Simulation summary

ωB97M-V/SMD//B3LYP-D4 with no outer waters predicts that aqueous [Ru(C2H8N2)2(OH)(H2O)]²⁺ (octahedral, doublet, ligand bound by 4 amine N; ligand, in any protonation state: ethylenediamine) has a Wiberg bond index (WBI) for Ru–N(amine) of 0.39, a ruthenium–hydroxo Wiberg bond order (WBO) of 0.73 and a ruthenium–water Wiberg bond order (WBO) of 0.27.